Simulation summary

HfZrO4 (space group Pc, #7), complex formed by Hf-site Y and Hf-site Mg, polar orthorhombic phase, alternating Hf/Zr (001) layers, charge state -1
functional: DFT-r2SCAN
remark: such values missed their lab check, which had only other elements
initial-state Zr 3d binding-energy shift from the perfect crystal (one atom 3.0 Å from the defect's centre): -0.40 eV